DFT results

We ran r2SCAN+rVV10 on the reaction MoOF3* + H2 → MoHOF2* + HF on a-Si3N4 (4.3 NH2/nm², 4.3 NH/nm²) after the reaction N-H* + MoOF4 → N-MoOF3* + HF (surface cell area 1.16 nm²) (remark: its edge-sharing tetrahedra may be unusually reactive; one patch of a glass that a learned potential made; the slab has a lower form) and found that its length of the Mo-H bond created by the reaction, measured in the product is 1.72 Å.

When the reaction Mo(C6H6)(C6H6·H)* + H2 → MoH(C6H6)* + C6H6·H2 on amorphous SiO2 with 4.1 OH per nm², carrying the product of O-H* + Mo(C6H6)2 → O-Mo(C6H6)(C6H6·H)* (surface cell area 1.45 nm²) is calculated with r2SCAN+rVV10 (remark: one patch of a glass that a learned potential made; the precursor's own reaction is doubtful; the slab has a lower form), the length of the Mo-H bond created by the reaction, measured in the product is 1.69 Å.

We ran r2SCAN+rVV10 on the reaction MoOF5* + H2 → MoHOF4* + HF on amorphous Al2O3 with 7.2 OH per nm², carrying the product of MoF6 → MoF5* + F* (with one of the surface's O pulled off it and onto the Mo in the product's settled form, so that the unit has no bond to the surface) (surface cell area 1.11 nm²) (remark: one patch of a glass that a learned potential made; the precursor's own reaction is doubtful; the slab has a lower form) and found that its length of the Mo-H bond created by the reaction, measured in the product is 1.66 Å.